DFT results

At the rev-vdW-DF2 level, HF adsorbed on Si-terminated tetragonal WSi2(112) precovered with 14.5 F per nm² (1.24 nm² cell) (remark: the surface itself rearranges; the layer rearranges into a lower form than its reference; the layer has a lower arrangement that the search missed; may include a further rebuilding of the surface) shows a F-H bond length of the adsorbed species of 0.94 Å.